{"formula": "Al5Y3O12 garnet", "case": "Ce_{Al} defect, Wyckoff 16a site with 6 O neighbours, mean distance 1.92 Å, chemical potentials set to the elemental phases", "xc": "r2SCAN with HSE06 band edges", "remark": "not converged with the cell's size; not checked against measurements", "formation energy with Fermi level in mid gap [eV]": 0.71, "most stable charge with Fermi level in mid gap [e]": 1}
{"formula": "stibnite Sb2S3", "case": "Pt_{i} defect, μ_i = μ_i(pure element) for every species", "xc": "r2SCAN+rVV10 with HSE06 band edges", "remark": "a lower state may be missing; not checked against measurements", "formation energy with Fermi level in mid gap [eV]": 0.54, "most stable charge with Fermi level in mid gap [e]": 0.00}
{"formula": "α-TeO2", "sg": "P41212", "case": "Ag_{Te} defect, μ_i = μ_i(pure element) for every species", "xc": "r2SCAN with HSE06 band edges", "remark": "not checked against measurements", "formation energy with Fermi level in mid gap [eV]": 2.86, "most stable charge with Fermi level in mid gap [e]": -2}
{"formula": "cubic Al3GaP4", "sg": "P-43m", "case": "Sr_{Al} defect, ordered structure, atoms exchanged with the bulk elements", "xc": "HSE06", "remark": "not checked against measurements", "formation energy with Fermi level in mid gap [eV]": 2.08, "most stable charge with Fermi level in mid gap [e]": -1, "formation energy with Fermi level at valence band top (charge +1) [eV]": 2.36, "formation energy with Fermi level at valence band top (charge 0) [eV]": 2.55, "formation energy with Fermi level at valence band top (charge -1) [eV]": 3.23}
{"formula": "rhombohedral AlLaO3", "sg": "R-3c", "case": "As_{i} defect, μ_i = μ_i(pure element) for every species", "xc": "rev-vdW-DF2 with HSE06 band edges", "remark": "a lower state may be missing; not checked against measurements", "formation energy with Fermi level in mid gap [eV]": 8.36, "most stable charge with Fermi level in mid gap [e]": 1}
{"formula": "rhombohedral Bi2Se3", "sg": "R-3m", "case": "interstitial Pd, with the pure elements as reservoirs", "xc": "rev-vdW-DF2 with HSE06 band edges", "remark": "a lower state may be missing; not checked against measurements", "formation energy with Fermi level in mid gap [eV]": 0.46, "most stable charge with Fermi level in mid gap [e]": 1}
{"formula": "Ga3AlP4", "sg": "P-43m", "case": "Er on Al's site, an ordered alloy, with the pure elements as reservoirs", "xc": "rev-vdW-DF2 with HSE06 band edges", "remark": "the guest's 4f shell is frozen; not checked against measurements", "formation energy with Fermi level in mid gap [eV]": 0.58, "most stable charge with Fermi level in mid gap [e]": 0.00}
{"formula": "InAlP2", "sg": "P-4m2", "case": "Zn on In's site, with the pure elements as reservoirs", "xc": "r2SCAN with HSE06 band edges", "remark": "not checked against measurements", "formation energy with Fermi level in mid gap [eV]": 0.18, "most stable charge with Fermi level in mid gap [e]": -1}